With PBEsol on r2SCAN+rVV10 geometries, we obtain for a dopant–vacancy pair (Al on the Hf site, O vacancy) at the head-to-tail 90° (011) domain wall in the Pca21 phase of HfO2 (a twin that exchanges b and c, by the operation (a,c,b), charge +1, defect at (0, 0, 0) and (0.25, -0.25, -0.25) of the non-polar parent's cell, 3-fold O site, one defect per 74 Å² of wall, wall moving with oxygen staying in its cation tetrahedron) (remark: not checked against measurements; the periodic cell distorts the wall's potential step; the wall slides freely from some places; only estimated from the clean wall's barrier; uncorrected for its images' field, which can attract the wall) a largest overall uphill energy for the domain wall to get past the defect, easier of the two directions of 0.861 eV and an overall energy barrier for the domain wall to pass the defect, harder direction of 0.861 eV.